Computed values

Crystal; Symmetry; Case; Method; Result
C3Ge2; No. 166; at a pressure of 1.5 GPa; rVV10; "lattice parameter a 2.896 Å; c-axis lattice parameter 47.18 Å; ρ 5.272 g cm⁻³; mean distance to the closest neighbouring atom 1.788 Å; shortest bond length from Ge to its first coordination sphere 1.927 Å; maximum distance from Ge to its first-shell neighbors 2.545 Å"
Al2AsP; No. 160; -; DFT-PBE; "reciprocal of the direction-averaged inverse hole effective mass 0.277 m_e; Hill-averaged shear modulus G_H 43.31 GPa; Young's modulus (Voigt–Reuss–Hill average) 108.9 GPa; c11 140.3 GPa; c12 46.05 GPa"